Calculated properties

Task: estimate the r2SCAN result for Fe5Ga (#12).
Answer: average distance between Fe and its 12 nearest neighbours 2.616 Å

Task: estimate the PBEsol result for Fe3RuZn12 (#38) (remark: not the ground state).
Answer: average distance between Fe and its 12 nearest neighbours 2.621 Å

Q: What does PBEsol give for MnFe5GeGa (#38)?
A: The average distance between Fe and its 12 nearest neighbours is 2.524 Å.

Q: What does r2SCAN give for VFeCo4B8 (#12)?
A: The average distance between Fe and its 12 nearest neighbours is 2.299 Å and the average distance between V and its 12 nearest neighbours is 2.294 Å.

Task: estimate the r2SCAN result for V2AlFe5 (#21) (remark: doubtful).
Answer: average distance between Fe and its 12 nearest neighbours 2.610 Å

Q: What does PBEsol give for Fe3Co5Pt (#44)?
A: The average distance between Fe and its 12 nearest neighbours is 2.519 Å.

Task: estimate the PBEsol result for Nb2CrFe2Ru (C2/m).
Answer: average distance between Fe and its 12 nearest neighbours 2.626 Å and average distance between Ru and its 12 nearest neighbours 2.630 Å

Q: What does PBEsol give for Fe3Ni2Cu (#5)?
A: The average distance between Fe and its 12 nearest neighbours is 2.494 Å.